triclinic Li3Cu8(11-1) surface in P-1
functional: r2SCAN
vacuum work function: 3.41 eV